First-principles data

## Ga2O3 in the amorphous phase, O atom (bonded to 3 Ga; 3.16 Å from the defect) at an O vacancy holding two H (charge +2; as one H on metal and a hydroxyl; the missing O was bonded to 3 Ga; nearest metals Ga at 1.8 Å, Ga at 1.9 Å, Ga at 2.2 Å, Ga at 2.8 Å and Ga at 2.9 Å)
LAK on r2SCAN geometries results
remark: such values missed their lab check; a learned potential made the glass
quadrupole coupling C_Q of ¹⁷O: 4.67 MHz

## 2H-AlN, Li–vacancy defect pair (Li_{Al}–V_{N}), most favourable atomic arrangement for each defect charge
r2SCAN meta-GGA results
remark: not checked against measurements
transition level above valence band (0/-1): 1.53 eV
pressure coefficient of the transition level's height above the valence band (0/-1): -22 meV/GPa
pressure coefficient of the transition level's depth below the conduction band (0/-1): 64 meV/GPa